DFT results

compound, space group, case, functional, remark, result
InGaZnO4 (indium gallium zinc oxide), P2/m, "Se_O, cations ordered, O site, first shell of 2 Ga + 2 Zn with mean distance 2.03 Å, m_tot = 1 μB at q = +3 and 0 μB at q = +2, metastable (not lowest-energy) state at q = +3", HISS, "one charge is never the lowest (negative U); the carrier changes its orbital on the way; such barriers missed their lab check, and real ones can be far lower", "classical activation energy for electron capture at charge +3, from the CC diagram 0.86 eV; Marcus activation energy for electron capture by the defect in charge state +3 1.28 eV; height of the crossing point above the initial-state minimum in the configuration coordinate diagram, hole capture at q = +2 0.17 eV; Marcus barrier height for hole trapping at the defect with charge +2 0.17 eV"
Mo(110)–amorphous Al2O3–Mo(110) junction with O added at an areal density of 6.2 nm⁻², -, "Mo atom (bonded to 2 O at 2.10 to 2.28 Å, 1 N at 2.11 Å and 4 Mo at 2.77 to 3.27 Å; bonded to the added N; in the electrode's outer plane) at interstitial N (1.3 Å outside the electrode's outer plane) in a stack", PBEsol ΔSCF on r2SCAN geometries, "atoms' shifts narrowly missed their lab check; one small model of the interface; the stack has a lower, rebuilt form; includes a wider rearrangement of the stack", "BE(Mo 3d5/2) from the Fermi level after calibration against a single measured line 228.60 eV; Mo 3d CLS vs. the average BE in the defect-free electrode interior 0.47 eV; Mo 3d ΔBE (initial-state part, ref. mean BE inside the electrode without the defect) 0.61 eV; ΔE_B(Mo 3d), final-state component, with zero at the mean line inside the electrode of the defect-free stack -0.14 eV"
gas-phase reaction Si(CH3)3(OCH3) + SiH3OH → Si(CH3)3(OSiH3) + CH3OH, -, "second reactant: a molecular model of a lone silanol, in its smallest model; surface modeled: silica", transition-state theory with Eckart tunneling on CCSD(T)//ωB97X-D3(BJ), not checked against measurements, log10 k_HPL at 100 °C (k in cm³/molecule/s) -30.6; log10 k_HPL at 200 °C (k in cm³/molecule/s) -27.4; log10 k_HPL at 300 °C (k in cm³/molecule/s) -25.3; log10 k_HPL at 400 °C (k in cm³/molecule/s) -23.9
aqueous-phase acidic hydrolysis of the silicon–nitrogen bond by H3O⁺ in silicon nitride modeled as the Si(NHSiH3)(NH2)2-NH2 cluster, -, "3 added explicit waters, c(etchant) = 1 mol/L, along the associative path", r2SCAN-D4/SMD//B3LYP-D4, "this method missed its lab check; in ωB97M-V/SMD it lies below a neighboring minimum, so is no barrier from that side", "ΔG‡(TS2, H transfer) measured from the separated reactants at 25 °C -23.9 kJ/mol; ΔG(separated reactants → TS3) at 25 °C with 2 H transfers in TS3 -19.4 kJ/mol"
fcc Ir(111) / melt-quenched TiN (≈ 10 Å) / fcc Ir(111) trilayer, -, "mean of 3 small samples, listed from the bottom up, close-packed rows parallel, the two leads aligned", r2SCAN + Landauer transport, this method missed its lab check on sharp joins of pure metals; a learned potential made the glass; the film is partly ordered, area-specific resistance 4.96 fΩ m²
HfO2/SiO2 on a (001)-oriented silicon substrate, -, O atom (bonded to 2 Si at 1.65 to 1.66 Å with an angle of 138°; 2.3 Å from the defect's centre; 0.1 Å into the Si from the Si/SiO2 interface at the channel's upper face) at a Si dangling bond (backed by two Si and one O) with added Cl (charge 0; 0.2 Å into the Si from the Si/SiO2 interface at the channel's upper face) in a stack, HSE06 ΔSCF, atoms' shifts narrowly missed their lab check; one small model of the interface; includes this model's interface dipole, O 1s XPS chemical shift from the mean line inside the amorphous SiO2 on the top face of the channel in the defect-free stack -0.84 eV
gas-phase dissociative electron attachment e⁻ + Ir(hfac)(cod) → Ir(cod) + hfac⁻, -, "cod: 1,5-cyclooctadiene, hfac: hexafluoroacetylacetonato", PBE0-D3(BJ)//ωB97X-D3(BJ), not checked against measurements, reaction threshold energy from thermochemistry at 0 K 1.40 eV
"AlF3 + SiCl3 → AlF2 + SiCl3F (abstraction, gas phase)", -, -, ωB97X-D3(BJ), -, change in entropy from reactants to products at 298 K and 1 bar -0.6 J/(mol K); ZPE contribution to the enthalpy of reaction 0.4 kJ/mol
β-trisilicon tetranitride, -, "Re_Si, q = -1", DFT (r2SCAN), -, q_Bader(N) for one atom 1.9 Å from the defect center -2.00 e; ⟨q_Bader⟩ over 2 N atoms at 2.0 Å from the defect centre -2.08 e; q_Bader(N) for one atom 2.1 Å from the defect center -2.07 e; q_Bader(N) for one atom 2.5 Å from the defect center -2.28 e; q_Bader(Si) for one atom 2.8 Å from the defect center 3.08 e; ⟨q_Bader⟩ over 4 Si atoms at 3.0 Å from the defect centre 3.08 e
gaseous TaCl(OMe)⁻, -, anion of: chloro(methoxo)tantalum, ωB97M-V//ωB97X-D3(BJ), a ground state's spin is unsure, lowest-energy spin multiplicity 3
Rh thermal ALD on Rh(111) with RhH(CO)4 as the precursor and H2 as the co-reactant, -, "doses: 10 Pa for 2 s then 100 Pa for 10 s, with 5 s purges", a mean-field microkinetic model on optB88-vdW//rev-vdW-DF2 (worse than guessing on published processes), "this model missed its lab check; the model has no sink for the precursor's carbon, so any that stays limits growth; unlimited, CVD-like growth from an endless supply of gas", net growth per cycle (GPC) of Rh at 400 °C 140000 atoms/nm²
w-Zn0.67Mg0.33O with 12.5% Y and 6.25% compensating vacancies on the cation sublattice, -, "fully relaxed, single Zn23Mg16Y6O48 SQS", DFT (PBEsol), not checked against measurements, "ε_⊥^S (static, E ⊥ c) 8.68; ε_33^S (static) 12.26"